DFT results

compound, symmetry, case, functional, remark, result
monoclinic HfO2, P21/c, "F on O's site next to N on O's site, charge -1, spin 1/2, on the O site with 4 Hf at a mean 2.20 Å and the O site with 3 Hf at a mean 2.08 Å, about C1 symmetry", PBEsol on HSE06 geometries, -, spin population summed over all F atoms 0.01 electrons; spin population summed over all Hf atoms 0.63 electrons; spin population summed over all N atoms 0.00 electrons; spin population summed over all O atoms 0.36 electrons
α-quartz silicon(IV) oxide, -, "F_{i}–F_{i} pair, q = -1, S = 1/2, approximately C1 symmetry", DFT-HSE06, "this charge is never the stable one; HSE06, which gave the structure, may spread the hole too far", spin population summed over all F atoms 0.01 electrons; spin population summed over all O atoms 1.00 electrons; spin population summed over all Si atoms -0.01 electrons